[a transistor's simulation (drift-diffusion, with an input set by hand)] wurtzite GaAs in P63mc, carriers: electrons, level: amset-hse06, length: 16, thickness: 5, oxide: 1, gates: 2, supply: 0.7, off: -8, mobility: 2130 (remark: with a chosen input): on-current of the n-type transistor = 1494 μA/μm, subthreshold swing of the n-type transistor = 67 mV per decade, drain-induced barrier lowering of the n-type transistor = 44 mV/V